adsorbate-free Cu(100) surface, ordered monolayer of the thiol C2H6S (R-SH → RS* + ½ H2, R = ethyl), packing density 4.51 molecules/nm², 2 per supercell / rev-vdW-DF2 (remark: not checked against measurements) / substrate workfunction (WF) before SAM deposition: 4.81 eV